According to rev-vdW-DF2, MoO(CH3)Cl3 adsorbed on Mo(321) (remark: some starts fell apart, so it may be short-lived) has a nearest-neighbour distance from adsorbate Mo to surface Mo of 2.52 Å, a smallest bond length between Cl of the adsorbate and Mo of the surface of 2.39 Å, a smallest bond length between O of the adsorbate and Mo of the surface of 2.01 Å, an intramolecular Mo–C bond length of the adsorbed species of 2.18 Å, an intramolecular C–H bond length of the adsorbed species of 1.10 Å and a longest intra-adsorbate Mo-Cl bond length of 2.75 Å.